First-principles data

EuS6Sc3 [P21/m, no. 11] by r²SCAN => Sc–S nearest-neighbor distance 2.52 Å, Eu–S nearest-neighbor distance 2.84 Å
At3Cd3P [Pm, no. 6] by r2SCAN+rVV10 => Cd–P nearest-neighbor distance 2.48 Å, Cd–At nearest-neighbor distance 2.88 Å
La6P5F [C2/m] by r2SCAN+rVV10 => La–P nearest-neighbor distance 2.95 Å, La–F nearest-neighbor distance 2.98 Å
Cu3F3O4P [R3, no. 146] by r2SCAN+U => P–O nearest-neighbor distance 1.54 Å, Cu–F nearest-neighbor distance 1.85 Å
Au2Yb [I4/mmm, no. 139] by r²SCAN => Au–Au nearest-neighbor distance 3.00 Å, Yb–Au nearest-neighbor distance 3.02 Å
In2MgPt [Cmcm, no. 63] by r²SCAN => Pt–In nearest-neighbor distance 2.76 Å, Mg–Pt nearest-neighbor distance 2.80 Å
Sc2ZrGa6 [P6/mmm] by r²SCAN => Ga–Ga nearest-neighbor distance 2.45 Å, Sc–Ga nearest-neighbor distance 2.97 Å, Zr–Ga nearest-neighbor distance 2.97 Å
Ga4Al2Sn [P-1] by r²SCAN => Ga–Ga nearest-neighbor distance 2.59 Å, Al–Al nearest-neighbor distance 2.68 Å, Ga–Sn nearest-neighbor distance 2.96 Å
C6H10O5 [C2, no. 5] by r2SCAN+rVV10 => H–O nearest-neighbor distance 0.99 Å, C–H nearest-neighbor distance 1.09 Å, C–O nearest-neighbor distance 1.21 Å
Ba3S5Sn [I4/mcm, no. 140] by r2SCAN+rVV10 => Sn–S nearest-neighbor distance 2.36 Å, Ba–S nearest-neighbor distance 3.05 Å
C30H28S2 [P-1, no. 2] by r2SCAN+rVV10 => C–H nearest-neighbor distance 1.08 Å, C–C nearest-neighbor distance 1.22 Å, C–S nearest-neighbor distance 1.72 Å
C13H11BrO5 [P-1, no. 2] by r2SCAN+rVV10 => C–H nearest-neighbor distance 1.08 Å, C–O nearest-neighbor distance 1.21 Å, C–C nearest-neighbor distance 1.35 Å, C–Br nearest-neighbor distance 1.90 Å
As2Li4Ra [R-3m, no. 166] by r²SCAN => Li–As nearest-neighbor distance 2.62 Å, Ra–As nearest-neighbor distance 3.52 Å
AgBHf [Cmcm, no. 63] by r²SCAN => B–B nearest-neighbor distance 1.81 Å, Hf–B nearest-neighbor distance 2.47 Å, Ag–B nearest-neighbor distance 2.58 Å
Mg5Rh2 [Ibam] by r²SCAN => Mg–Rh nearest-neighbor distance 2.66 Å
Ca2Ge4YZn4 [Immm, no. 71] by r²SCAN => Zn–Ge nearest-neighbor distance 2.40 Å, Ca–Ge nearest-neighbor distance 3.16 Å, Y–Zn nearest-neighbor distance 3.16 Å
C12H26Cl4N2O2Pt [P-1] by r2SCAN+rVV10 => N–H nearest-neighbor distance 1.01 Å, H–C nearest-neighbor distance 1.09 Å, N–C nearest-neighbor distance 1.29 Å, C–O nearest-neighbor distance 1.32 Å, N–Pt nearest-neighbor distance 2.02 Å, Pt–Cl nearest-neighbor distance 2.33 Å
GeLi3Mg5Sb3 [R3m, no. 160] by r²SCAN => Mg–Ge nearest-neighbor distance 2.71 Å, Li–Ge nearest-neighbor distance 2.73 Å, Li–Sb nearest-neighbor distance 2.84 Å, Mg–Sb nearest-neighbor distance 2.84 Å
Na4ScPu3S8 [R-3m] by r²SCAN => Sc–S nearest-neighbor distance 2.65 Å, Pu–S nearest-neighbor distance 2.78 Å, Na–S nearest-neighbor distance 2.90 Å
ZrReSi2 [Pbam] by r²SCAN => Si–Si nearest-neighbor distance 2.36 Å, Re–Si nearest-neighbor distance 2.42 Å, Zr–Si nearest-neighbor distance 2.75 Å
Bi2Mg6Pt [P-62m, no. 189] by r²SCAN => Mg–Pt nearest-neighbor distance 2.71 Å, Mg–Bi nearest-neighbor distance 3.00 Å
Sc4CoRu [I422] by r²SCAN => Sc–Co nearest-neighbor distance 2.73 Å, Sc–Ru nearest-neighbor distance 2.73 Å
Cl8Hg2MnNa [P-1, no. 2] by r2SCAN+U+rVV10 => Mn–Cl nearest-neighbor distance 2.27 Å, Hg–Cl nearest-neighbor distance 2.45 Å, Na–Cl nearest-neighbor distance 2.74 Å
Ba2Cu3O5 [Immm, no. 71] by r²SCAN => Cu–O nearest-neighbor distance 1.89 Å, Ba–O nearest-neighbor distance 2.74 Å